Computed values

Task: estimate the optB88-vdW//r2SCAN+rVV10 result for an inhibitor layer of 1-hexyne (bound by BuCCH → C6H9* + ½ H2) on bare Cu(111) (1.48 nm² cell) (remark: r2SCAN+rVV10 missed its lab check on layers' densities and losses).
Answer: ΔE per molecule added, θ = 0 → 0.7 nm⁻² -0.93 eV, ΔE per molecule added, θ = 0.7 → 1.3 nm⁻² -1.00 eV, ΔE per molecule added, θ = 1.3 → 2 nm⁻² -1.10 eV, ΔE per molecule added, θ = 2 → 2.7 nm⁻² -1.15 eV, ΔE per molecule added, θ = 2.7 → 3.4 nm⁻² -0.95 eV and ΔE per molecule added, θ = 3.4 → 4 nm⁻² -0.76 eV

Q: What does binary-encounter-Bethe (BEB) theory on Hartree-Fock orbitals with an ωB97M-V threshold give for gaseous ZrCl4(SMe2) (name: tetrachloro(dimethyl sulfide)zirconium) (remark: not checked against measurements; Hartree-Fock's electronic state may differ from DFT's)?
A: The electron-impact total ionization cross section (TICS) at 70 eV is 24.3 Å², the electron-impact total ionization cross section (TICS) at 100 eV is 23.5 Å², the electron-impact total ionization cross section (TICS) at 200 eV is 18.4 Å², the electron-impact total ionization cross section (TICS) at 500 eV is 10.6 Å² and the electron-impact total ionization cross section (TICS) at 1000 eV is 6.39 Å².

Task: estimate the LDA result for Be/Si co-substituted wurtzite GaN with cation-site fractions of 25% Be and 25% Si (stress-free, one quasi-random Ga24Be12Si12N48 cell, single domain) (remark: not checked against measurements).
Answer: piezoelectric tensor component e33 0.68 C/m2, piezoelectric tensor component e31 -0.31 C/m2, piezoelectric tensor component e15 -0.21 C/m2 and e31,f -0.47 C/m2

Task: estimate the RPBE//rev-vdW-DF2 result for N₂ dissociation (N₂* → 2 N*) on Ir(111) with 3.9 preadsorbed NH per nm² (1.03 nm² cell) (remark: the barrier may be far too high, as the path may not begin at the reactant's lowest pose; counts from the reactant's rearranged layer; the top may be too high, as its layer is in a higher form than the reactant's; the search may have missed a lower arrangement of the layer).
Answer: ETS − E(gas-phase reactant) 3.13 eV and coverage-induced shift of the transition-state energy from its clean-surface value, both relative to the gas phase 0.55 eV